Simulation summary

monoclinic N3O9Tb (No. 14)
functional: r2SCAN+rVV10
remark: 4f levels left out
gap slope with pressure: -2.3 meV/GPa
computed gap slope with log volume: 0.06 eV
computed least direct gap slope with log volume: 0.06 eV
hydrostatic bulk modulus: 25.7 GPa

Sc6AuIn3 (P21/m)
functional: r2SCAN
volume: 22.3 Å³/atom